With TPSS, we obtain for monoclinic Cu2MnSiSSe3 [Cm] a largest spin moment on one atom of 4.266 μB.
With HSE06, we obtain for CuCdSn4O6 [Pm] (remark: doubtful: a missing or small moment may come from starting with too little spin, or none) a largest spin moment on one atom of 0.000 μB.